Task: estimate the mBEEF result for the (11-20) surface of YAgSe2 [P-3m1] (4.0 Å film).
Answer: electron affinity 3.82 eV

Task: estimate the HISS+SOC result for ZnRbP(11-20) surface [P-6m2] (thickness t = 10.1 Å).
Answer: electron affinity 1.88 eV

Task: estimate the TASK result for a freestanding sheet of Th2S2SeH2 [R-3m] (thickness 1 layer).
Answer: electron affinity 4.00 eV

Task: estimate the r²SCAN+D4+SOC result for the (110) surface of InGa2Sb3 [Cmc21] (8.6 Å film).
Answer: electron affinity 3.74 eV

Task: estimate the hybrid DFT (HSE06) result for a freestanding sheet of PtAcI.
Answer: electron affinity 4.04 eV

Task: estimate the HSE12s result for the (101) surface of LaRhAsF [P4/nmm] (3.6 Å film).
Answer: electron affinity 3.58 eV

Task: estimate the HSEsol result for Ga2In3PSb4(11-20) surface [R3m] (thickness t = 6.6 Å) (remark: doubtful: this k-mesh is coarse for a metal).
Answer: electron affinity 4.42 eV

Task: estimate the DFT (r2SCAN) result for Ga3BNAs3(010) surface [Cm] (thickness t = 9.1 Å).
Answer: electron affinity 4.27 eV

Task: estimate the WC result for PbMnTeO6(11-20) surface [P312] (thickness t = 10.2 Å) (remark: not the ground state).
Answer: electron affinity 5.36 eV

Q: What does MS0 give for the (010) surface of Hg2Zn3S2Te3 [Imm2] (8.5 Å film)?
A: The electron affinity is 4.11 eV.

Q: What does DFT-PBEsol give for Nb2O2F3(001) surface [C2/c] (thickness t = 10.7 Å)?
A: The electron affinity is 3.90 eV.

Q: What does mBEEF give for ordered In0.6Ga0.4As(100) surface [C2] (thickness t = 18.7 Å)?
A: The electron affinity is 3.81 eV.

Task: estimate the DFT (LDA) result for ordered ZnSe0.5Te0.5(010) surface [Cm] (thickness t = 6.2 Å).
Answer: electron affinity 3.76 eV

Q: What does hybrid DFT (HSE06) give for HgSbP(11-20) surface [P3m1] (thickness t = 7.7 Å)?
A: The electron affinity is 3.91 eV.

Q: What does hybrid DFT (HSE06) give for SnNaF2Br(010) surface [P2_1/m] (thickness t = 8.1 Å)?
A: The electron affinity is 1.92 eV.

Q: What does DFT-PBEsol give for the (11-20) surface of ZnGaAsS [R3m] (5.9 Å film)?
A: The electron affinity is 4.44 eV.

Q: What does DFT (r2SCAN) give for ScYN2(001) surface [I4_1/amd] (thickness t = 7.0 Å)?
A: The electron affinity is 2.62 eV.

Q: What does HSEsol+SOC give for the (11-20) surface of InAl3N4 [R3m] (6.4 Å film)?
A: The electron affinity is 3.56 eV.

Task: estimate the DFT (r2SCAN) result for the (010) surface of SrS2 [C2/c] (4.5 Å film).
Answer: electron affinity 3.27 eV

Q: What does HISS give for ordered Ba0.8Ca0.2Te(11-20) surface [R-3m] (thickness t = 4.8 Å)?
A: The electron affinity is 1.81 eV.

Q: What does DFT (r2SCAN) give for a freestanding sheet of Hf3S2SeTe3 [R3] (4-layer-thick film)?
A: The electron affinity is 4.72 eV.

Task: estimate the DFT (r2SCAN) result for CuLaMgP2(11-20) surface [P3m1] (thickness t = 6.2 Å).
Answer: electron affinity 3.20 eV

Task: estimate the DFT (LDA) result for a freestanding sheet of InGeS3 [P-31m] (4-layer-thick film).
Answer: electron affinity 5.09 eV

Q: What does HSEsol give for a freestanding sheet of PbFI [P4/nmm] (2-layer-thick film)?
A: The electron affinity is 4.22 eV.